First-principles data

Task: estimate the DFT (r2SCAN) result for a self-trapped hole (STH) in hexagonal yttrium oxide (P-3m1, #164).
Answer: polaron binding energy 0.33 eV, height of the level above the top of the valence band 1.31 eV, lattice deformation energy 0.98 eV and hopping energy barrier E_hop 0.21 eV

Q: What does DD-RSH-CAM give for interstitial Cu in monoclinic ZrO2 (P21/c) (remark: further charges may be stable)?
A: The E(2+/3+) - E_VBM is 0.69 eV, the E_CBM - E(2+/3+) is 5.59 eV, the E(+/2+) - E_VBM is 3.85 eV, the E_CBM - E(+/2+) is 2.42 eV, the E(−/+) - E_VBM is 5.37 eV and the E_CBM - E(−/+) is 0.91 eV.

Q: What does DFT (r2SCAN) give for a neutral O vacancy in Cu2V2O7 (Fdd2) (site 16b at 0.1 0.09 0.7, O-rich)?
A: The ΔM_tot is 2 Bohr magnetons.

Q: What does r2SCAN with HSE06 band edges give for Mg incorporated on the Dy sublattice (Mg(Dy)) in orthorhombic Dy2OS2 (Pnma, #62) (Wyckoff position 4c at (0.16, 0.25, 0.76), growth conditions giving the defect its lowest formation energy) (remark: further charges may be stable)?
A: The formation energy in the 0 charge state with the Fermi level at the valence band maximum is 1.37 eV and the formation energy in the -1 charge state with the Fermi level at the valence band maximum is 1.85 eV.